Simulation summary

crystal & space group & system & functional & result \\
\hline
AgBO2 & C2/c & - & PBEsol & heat of formation -1.54 eV atom⁻¹ \\
Li2CsSb & Pmmn & (100) surface, d_slab = 14.3 Å & HISS+SOC & calculated energy band gap 1.65 eV \\